First-principles data

When ZrNbSn (space group I4/mmm) is calculated with MACE-MPA-0 (machine-learned potential), the softest optical mode frequency at q = 0 (negative if unstable) is 75.28 cm⁻¹.
When HgP2 (space group Cm) is calculated with DFT (PBEsol) (remark: doubtful: it relaxed to a cell whose proportions differ from the given one's by over 8%), the softest optical mode frequency at q = 0 (negative if unstable) is 22.26 cm⁻¹.
We ran DFT (PBEsol) on Au8In (space group C2/m, #12) and found that its softest optical mode frequency at q = 0 (negative if unstable) is 54.38 cm⁻¹.
When BaSrCuGe (space group R3m, #160) is calculated with PET-OMAD-S (machine-learned potential), the softest optical mode frequency at q = 0 (negative if unstable) is 64.58 cm⁻¹.
When BaHfS3 (space group Cmcm, #63) is calculated with DFT (PBEsol), the softest optical mode frequency at q = 0 (negative if unstable) is 23.03 cm⁻¹.
We ran PET-OMat-S (machine-learned potential) on Fe5Co3Pd2 (space group P4/mmm, #123) and found that its softest optical mode frequency at q = 0 (negative if unstable) is 64.58 cm⁻¹.
We ran PET-OMat-S (machine-learned potential) on Y3Ru2In (space group P4/mmm, #123) and found that its softest optical mode frequency at q = 0 (negative if unstable) is 61.63 cm⁻¹.
When FeCo3 (space group I4/mmm) is calculated with MEAM (force field), the softest optical mode frequency at q = 0 (negative if unstable) is 140.4 cm⁻¹.
We ran DFT (PBEsol) on Sr2TeH2 (space group I4/mmm) and found that its softest optical mode frequency at q = 0 (negative if unstable) is 89.36 cm⁻¹.
When VGaO3 (space group P6_3/mmc, #194) is calculated with SevenNet-0 (machine-learned potential), the softest optical mode frequency at q = 0 (negative if unstable) is 76.04 cm⁻¹.
We ran Stillinger-Weber (force field) on CdHgZn3Te5 (space group R3m, #160) and found that its softest optical mode frequency at q = 0 (negative if unstable) is 27.09 cm⁻¹.
When Al2AsSb (space group Pmc21) is calculated with optB88-vdW, the softest optical mode frequency at q = 0 (negative if unstable) is 50.94 cm⁻¹.
When MgLaNiAl (space group Cmc2_1, #36) is calculated with SevenNet-l3i5 (machine-learned potential), the softest optical mode frequency at q = 0 (negative if unstable) is 63.15 cm⁻¹.
When SrIrNiSb2 (space group P4/nmm) is calculated with SevenNet-l3i5 (machine-learned potential), the softest optical mode frequency at q = 0 (negative if unstable) is -35.46 cm⁻¹.
When TiRuFeAl (space group F-43m) is calculated with MACE-MPA-0 (machine-learned potential), the softest optical mode frequency at q = 0 (negative if unstable) is 213.3 cm⁻¹.
When BaPb4Se5 (space group Immm, #71) is calculated with DFT (PBEsol), the softest optical mode frequency at q = 0 (negative if unstable) is 29.55 cm⁻¹.
We ran DFT (PBEsol) on ZnAlPS (space group R3m, #160) and found that its softest optical mode frequency at q = 0 (negative if unstable) is 85.11 cm⁻¹, its direction-averaged optical dielectric constant is 7.141 and its orientationally averaged refractive index in the long-wavelength limit is 2.672.
When Ti3CuGa3 (space group C2/m, #12) is calculated with DFT (PBEsol), the softest optical mode frequency at q = 0 (negative if unstable) is 79.20 cm⁻¹.
When CsHg2GaTe4 (space group I222) is calculated with DFT (PBEsol), the softest optical mode frequency at q = 0 (negative if unstable) is 14.19 cm⁻¹.
When Ti4FeZn (space group P4/mmm) is calculated with MACE-MPA-0 (machine-learned potential), the softest optical mode frequency at q = 0 (negative if unstable) is 115.4 cm⁻¹.
When MnPt7Ge2 (space group I4/mmm, #139) is calculated with DFT (PBEsol), the softest optical mode frequency at q = 0 (negative if unstable) is 61.28 cm⁻¹.
We ran PET-OMat-S (machine-learned potential) on Fe4CoPdNi2 (space group I4mm, #107) and found that its softest optical mode frequency at q = 0 (negative if unstable) is 122.3 cm⁻¹.
We ran DFT (PBEsol) on La2AsBi (space group R-3m, #166) and found that its softest optical mode frequency at q = 0 (negative if unstable) is 91.34 cm⁻¹.
We ran DFT (PBEsol) on RhZn2Ga (space group P2_1/m, #11) and found that its softest optical mode frequency at q = 0 (negative if unstable) is 57.44 cm⁻¹.
We ran MACE-MPA-0+D3(BJ) (machine-learned potential) on La2ZnPtO6 (space group P21/c) and found that its softest optical mode frequency at q = 0 (negative if unstable) is 70.10 cm⁻¹.
When FeRh5Pt4 (space group P4/mmm) is calculated with DFT (PBEsol) (remark: not the ground state), the softest optical mode frequency at q = 0 (negative if unstable) is 48.89 cm⁻¹.
When LaIrGe (space group P6_3/mmc, #194) is calculated with PET-OMAD-S (machine-learned potential), the softest optical mode frequency at q = 0 (negative if unstable) is 28.63 cm⁻¹.
We ran DFT (PBEsol) on Fe2Ir3 (space group R-3m, #166) and found that its softest optical mode frequency at q = 0 (negative if unstable) is 63.54 cm⁻¹.
We ran r2SCAN meta-GGA on ZrTiSn (space group I4/mmm, #139) (remark: doubtful) and found that its softest optical mode frequency at q = 0 (negative if unstable) is 87.90 cm⁻¹.
We ran PET-MAD-S 1.6 (machine-learned potential) on PdAu2In6 (space group Immm, #71) and found that its softest optical mode frequency at q = 0 (negative if unstable) is 36.62 cm⁻¹.
When Tl2Cu2SnSe4 (space group Fmm2) is calculated with DFT (PBEsol), the softest optical mode frequency at q = 0 (negative if unstable) is 23.74 cm⁻¹.
When InBiS2 (space group C2/m) is calculated with SevenNet-l3i5 (machine-learned potential), the softest optical mode frequency at q = 0 (negative if unstable) is 22.78 cm⁻¹.